1. ZrCuSiAs-type LaMnAsO: r²SCAN magnetization M 0.00 Bohr magnetons per atom
2. Mg<sub>3</sub>Pd (P6<sub>3</sub>/mmc): r²SCAN magnetization M 0.00 Bohr magnetons per atom
3. NaMgRhH6 (F-43m): r²SCAN magnetization M 0.00 Bohr magnetons per atom
4. NbMnGe (P-62m): r²SCAN magnetization M 0.00 Bohr magnetons per atom
5. K<sub>4</sub>ZrTe<sub>4</sub> (P4<sub>2</sub>/nmc): r²SCAN+rVV10 magnetization M 0.00 Bohr magnetons per atom
6. Y<sub>3</sub>GaN<sub>2</sub> (P6<sub>3</sub>/mmc): r²SCAN magnetization M 0.00 Bohr magnetons per atom
7. LaAl (Cmcm): r²SCAN magnetization M 0.00 Bohr magnetons per atom
8. Ca<sub>4</sub>ZnO<sub>5</sub> (R-3m): r²SCANh magnetization M 0.00 Bohr magnetons per atom
9. ScFe<sub>2</sub>Si<sub>2</sub> (Pbcm): r²SCAN magnetization M 0.00 Bohr magnetons per atom
10. Ba<sub>6</sub>Au<sub>3</sub>In (Amm2): r²SCAN magnetization M 0.00 Bohr magnetons per atom
11. Co<sub>8</sub>Ge (I4/mmm): r²SCAN magnetization M 1.58 Bohr magnetons per atom
12. HfNiH3 (Cmcm): r²SCAN magnetization M 0.00 Bohr magnetons per atom
13. Li<sub>4</sub>B<sub>2</sub>O<sub>5</sub> (Pca2<sub>1</sub>): r²SCAN+rVV10 magnetization M 0.00 Bohr magnetons per atom
14. LiScSb (P4/nmm): r²SCAN magnetization M 0.00 Bohr magnetons per atom
15. Th<sub>2</sub>Al<sub>2</sub>C<sub>3</sub> (Pnnm): r²SCAN magnetization M 0.00 Bohr magnetons per atom
16. MnP-type IrSi (Pnma): r²SCAN magnetization M 0.00 Bohr magnetons per atom
17. FeAlF5 (Immm): r²SCAN+U magnetization M 0.00 Bohr magnetons per atom
18. V8O (P42/mnm): HSE magnetization M 0.11 Bohr magnetons per atom
19. Ti<sub>2</sub>TaSn (Cmcm): r²SCAN magnetization M 0.00 Bohr magnetons per atom
20. VAl (Cmmm): r²SCAN magnetization M 0.00 Bohr magnetons per atom
21. TbPtCdIn<sub>4</sub> (P4/mmm): r²SCAN (remark: 4f moments left out) magnetization M 0.00 Bohr magnetons per atom
22. ZrMn6GaGe5 (P-6m2): r²SCAN magnetization M 0.00 Bohr magnetons per atom
23. Sr<sub>2</sub>Ir<sub>5</sub>B<sub>4</sub> (Fmmm): r²SCAN magnetization M 0.00 Bohr magnetons per atom
24. Ca<sub>2</sub>GeSiN<sub>4</sub> (I-42m): r²SCAN magnetization M 0.00 Bohr magnetons per atom
25. ZrSeS (P2<sub>1</sub>/m): r²SCAN+rVV10 magnetization M 0.00 Bohr magnetons per atom
26. Mg<sub>2</sub>VF<sub>6</sub> (P4<sub>2</sub>/mnm): r²SCAN+U (remark: the magnetic order is undecided) magnetization M 0.33 Bohr magnetons per atom
27. MnLi$_2$H$_4$ (Cmmm): r²SCAN magnetization M 0.00 Bohr magnetons per atom
28. wurtzite-stannite Cu<sub>2</sub>HgSiS<sub>4</sub>: HSE magnetization M 0.00 Bohr magnetons per atom
29. zinc-blende CoN: r²SCAN magnetization M 0.34 Bohr magnetons per atom
30. ZnCN<sub>2</sub> (I-42d): HSE magnetization M 0.00 Bohr magnetons per atom
31. Ac<sub>2</sub>PuO<sub>6</sub> (P-3m1): r²SCAN (remark: the magnetic order is undecided) magnetization M 0.22 Bohr magnetons per atom
32. Ag<sub>3</sub>Ni<sub>3</sub>TeO<sub>8</sub> (C2/m): r²SCAN (remark: the magnetic order is undecided) magnetization M 0.00 Bohr magnetons per atom